HSEsol gives triclinic NaAl3Te5 in P1, no. 1 a ΔE_f of -0.63 eV atom⁻¹.
r²SCAN predicts that hexagonal Ti3Mo2Si3 in P63/mcm, no. 193 has a ΔE_f of -0.68 eV atom⁻¹.
r²SCAN gives hexagonal SrPt2ZnIn2 in P6/mmm, no. 191 (ISPIN = 1) a ΔE_f of -0.68 eV atom⁻¹.
r²SCAN+D4 gives monoclinic NS2O2 in Cm, no. 8 a ΔE_f of -0.35 eV atom⁻¹.
GGA-PBE gives monoclinic BeHBO3 in P21, no. 4 a ΔE_f of -2.19 eV atom⁻¹.
r²SCAN+U predicts that Cs2Co2O5 in P21 has a ΔE_f of -1.22 eV atom⁻¹.
r²SCAN gives tetragonal AgSrTeF in P4/nmm, no. 129 a ΔE_f of -2.15 eV atom⁻¹.
r²SCAN predicts that Li4BN2(N3) in P4/mmm has a ΔE_f of -0.61 eV atom⁻¹.
r²SCAN+rVV10 predicts that KNbWO6 in Cc has a ΔE_f of -2.62 eV atom⁻¹.
DFT-LDA predicts that monoclinic ordered BiI1.5Cl1.5 in C2/c, no. 15 has a ΔE_f of -0.77 eV atom⁻¹.
r²SCAN gives tetragonal EuYClF4 in P4/nmm, no. 129 a ΔE_f of -4.01 eV atom⁻¹.
GGA-PBE predicts that Sc2W7In in P4/nmm has a ΔE_f of -0.07 eV atom⁻¹.
r²SCAN predicts that orthorhombic InU2Se6 in Immm, no. 71 has a ΔE_f of -1.14 eV atom⁻¹.
GGA-PBE predicts that trigonal TmScS2 in P-3m1, no. 164 has a ΔE_f of -1.84 eV atom⁻¹.
GGA-PBE gives hexagonal lithium cadmium borate a ΔE_f of -1.96 eV atom⁻¹.
GGA-PBE gives CaLa2O4 in R-3m a ΔE_f of -3.19 eV atom⁻¹.
r²SCAN+rVV10 predicts that tetragonal KFeBr4 in I41/a, no. 88 has a ΔE_f of -1.15 eV atom⁻¹.
r²SCAN predicts that orthorhombic YRhSi in Pnma, no. 62 has a ΔE_f of -1.11 eV atom⁻¹.
r²SCANh predicts that monoclinic GdCdAlTiO6 in Pc, no. 7 has a ΔE_f of -3.07 eV atom⁻¹.
r²SCAN gives Sr49Zn26 in P2/m (no spin) a ΔE_f of -0.12 eV atom⁻¹.
r²SCAN predicts that monoclinic PbTi3O7 in P21/m, no. 11 has a ΔE_f of -2.98 eV atom⁻¹.
r²SCAN gives orthorhombic La2SeS2 in Pnma, no. 62 a ΔE_f of -2.47 eV atom⁻¹.
r²SCAN+U predicts that triclinic Rb3NiO2(O2)2 in P1, no. 1 has a ΔE_f of -1.06 eV atom⁻¹.
r²SCAN predicts that tetragonal BaAg2F8 in I422, no. 97 has a ΔE_f of -2.05 eV atom⁻¹.
GGA-PBE gives rhombohedral CoAl2CrO6 in R3, no. 146 a ΔE_f of -2.18 eV atom⁻¹.
r²SCAN gives cubic Ce2EuO4 in Fd-3m, no. 227 a ΔE_f of -3.42 eV atom⁻¹.
r²SCAN gives orthorhombic Mn2Se3 in Immm, no. 71 a ΔE_f of -0.72 eV atom⁻¹.
r²SCAN predicts that orthorhombic Li2CrH4 in Imma, no. 74 has a ΔE_f of -0.26 eV atom⁻¹.
HSEsol predicts that tetragonal KAuCl3 in I4/mmm, no. 139 has a ΔE_f of -1.05 eV atom⁻¹.
GGA-PBE predicts that LaMgIrSi2 in I4/mmm has a ΔE_f of -0.77 eV atom⁻¹.
r²SCAN gives tetragonal BaMnSi in P4mm, no. 99 a ΔE_f of -0.38 eV atom⁻¹.
r²SCAN predicts that SrAgO2 in C2/m has a ΔE_f of -1.55 eV atom⁻¹.